First-principles data

compound & space group & system & method & result \\
\hline
Y4HfZr3O14 & R-3m & +3% biaxial strain in the (0001) plane & PBE0@PBE & calculated band gap 5.48 eV \\
F6 Li1 Os1 & R$\bar{3}$, no. 148 & - & WC & net moment 0.38 μB/atom \\
C2 La1 Mn1 & P4$_{1}$, no. 76 & - & DFT (r2SCAN) & net moment 0.57 μB/atom \\
Ni2 Si3 & P$\bar{4}$c2, no. 116 & - & DFT (r2SCAN) & density of states within about 0.4 eV of the Fermi level 0.362 states/eV per atom \\
Co1 V3 & Pm$\bar{3}$n, no. 223 & -1% uniaxial strain along [001] & MEAM (force field) & energy relative to the unstrained cell 0.645 meV/atom; uniaxial stress, positive in tension -1.605 GPa \\
Al1 C2 Cr2 Ta1 & P6$_{3}$/mmc, no. 194 & - & hybrid DFT (HSE06) & net moment 0.76 μB/atom \\
Ni1 Rh6 V5 & Immm, no. 71 & -1% uniaxial strain along [100] & DFT (r2SCAN) & longest distance from Ni to its first shell of neighbours 2.729 Å; mean transverse strain 0.388 % \\
Au5 Bi2 Co1 In2 & P3m1, no. 156 & at 1 GPa & DFT (r2SCAN) & volume 21.6 Å³/atom \\